double perovskite Ba2ScSbO6 (+2.25% biaxial strain in the (001) plane) was studied in SCAN, where its energy relative to the unstrained cell equals 12.60 meV/atom and its mean in-plane stress, positive in tension equals 6.435 GPa.
Within PET-MAD-S 1.6 (machine-learned potential), Zn3HgW2O8 (P1) (+2.4% uniaxial strain along [001], other dimensions held) is found to have an energy relative to the unstrained cell of 1.997 meV/atom and a uniaxial stress, positive in tension of 1.784 GPa.
Within MACE-MPA-0 (machine-learned potential), Ba2YZrO6 (C2/m) (-1.2% biaxial strain in the (001) plane) is found to have an energy relative to the unstrained cell of 2.337 meV/atom and a mean in-plane stress, positive in tension of -1.918 GPa.
YGaAl3N5 (Imm2) (+1.5% biaxial strain in the (100) plane) was studied in SevenNet-l3i5 (machine-learned potential), where its energy relative to the unstrained cell equals 6.003 meV/atom and its mean in-plane stress, positive in tension equals 5.190 GPa.
Within CHGNet 0.3.0 (machine-learned potential), NiPt (R-3m) (+0.75% biaxial strain in the (10-10) plane) is found to have an energy relative to the unstrained cell of 0.731 meV/atom and a mean in-plane stress, positive in tension of 1.280 GPa.
Within DFT-PBEsol, Sr2PbO4-type Cd2SnO4 (+2.4% shear strain between [001] and [010]) is found to have an energy relative to the unstrained cell of 1.194 meV/atom and a shear stress of 1.261 GPa.
Hg2SeTe (R3m) (+3% biaxial strain in the (11-20) plane) was studied in PET-OMat-S (machine-learned potential), where its energy relative to the unstrained cell equals 11.82 meV/atom and its mean in-plane stress, positive in tension equals 1.794 GPa.
BiSBr (P21/m) (-1.6% biaxial strain in the (100) plane) was studied in r2SCAN+D3(BJ), where its energy relative to the unstrained cell equals 1.817 meV/atom and its mean in-plane stress, positive in tension equals -0.611 GPa.
Within SevenNet-l3i5+D3(BJ) (machine-learned potential), HfSn3O8 (P-4m2) (-1% uniaxial strain along [001]) is found to have an energy relative to the unstrained cell of 0.530 meV/atom and a uniaxial stress, positive in tension of -1.212 GPa.
CaO2 (C2/c) (+3% uniaxial strain along [010]) was studied in DFT-PBEsol, where its energy relative to the unstrained cell equals 4.288 meV/atom and its uniaxial stress, positive in tension equals 3.764 GPa.
Within PET-OMAD-S (machine-learned potential), fluorite-type PtSn2 (+2% biaxial strain in the (111) plane) is found to have an energy relative to the unstrained cell of 2.567 meV/atom and a mean in-plane stress, positive in tension of 1.138 GPa.
Within optB88-vdW, SnGeSe4 (C2/m) (-0.75% biaxial strain in the (100) plane) is found to have an energy relative to the unstrained cell of 0.880 meV/atom and a mean in-plane stress, positive in tension of -0.781 GPa.
Sr2SnO2SeS (Cm) (+1% biaxial strain in the (100) plane) was studied in PET-OMAD-S (machine-learned potential), where its energy relative to the unstrained cell equals 1.460 meV/atom and its mean in-plane stress, positive in tension equals 1.105 GPa.
zinc-blende HgTe (-1.2% biaxial strain in the (001) plane) was studied in SOGGA, where its energy relative to the unstrained cell equals 1.165 meV/atom and its mean in-plane stress, positive in tension equals -0.469 GPa.
Within SevenNet-l3i5 (machine-learned potential), V4NiPd (Cmmm) (+3% biaxial strain in the (001) plane) is found to have an energy relative to the unstrained cell of 9.137 meV/atom and a mean in-plane stress, positive in tension of 3.775 GPa.
cubic perovskite CsHgF3 (-1.2% biaxial strain in the (111) plane) was studied in PBEsol+D3(BJ), where its energy relative to the unstrained cell equals 0.939 meV/atom and its mean in-plane stress, positive in tension equals -0.557 GPa.
Within SevenNet-l3i5 (machine-learned potential), AlGa2NAs2 (Imm2) (+0.75% uniaxial strain along [100]) is found to have an energy relative to the unstrained cell of 0.247 meV/atom and a uniaxial stress, positive in tension of 0.569 GPa.
Within PET-OMAD-S (machine-learned potential), RuGa2 (Fddd) (+2% biaxial strain in the (100) plane) is found to have an energy relative to the unstrained cell of 11.21 meV/atom and a mean in-plane stress, positive in tension of 6.268 GPa.
CoBiS (Pmn21) (+1.5% biaxial strain in the (010) plane) was studied in DFT-HSE06, where its energy relative to the unstrained cell equals 5.239 meV/atom and its mean in-plane stress, positive in tension equals 3.014 GPa.
Au4SnSiBi4 (Pm) (+1.5% biaxial strain in the (001) plane) was studied in DFT-r2SCAN (remark: doubtful), where its energy relative to the unstrained cell equals 2.112 meV/atom.
zinc-blende BeS (F-43m) (+2% biaxial strain in the (111) plane, other dimensions held) was studied in WC, where its energy relative to the unstrained cell equals 7.940 meV/atom and its mean in-plane stress, positive in tension equals 4.556 GPa.
CaIn2O4 (Fd-3m) (-3.6% biaxial strain in the (001) plane) was studied in DFT-PBEsol, where its energy relative to the unstrained cell equals 13.55 meV/atom and its mean in-plane stress, positive in tension equals -4.367 GPa.
Cs3Au2I (Immm) (-3% uniaxial strain along [001]) was studied in r2SCAN+SOC, where its energy relative to the unstrained cell equals 1.031 meV/atom and its uniaxial stress, positive in tension equals -0.208 GPa.
Within PET-OMAD-S+D3(BJ) (machine-learned potential), γ-InSe (R3m) (+3% uniaxial strain along [1-100]) is found to have an energy relative to the unstrained cell of 3.860 meV/atom and a uniaxial stress, positive in tension of 1.520 GPa.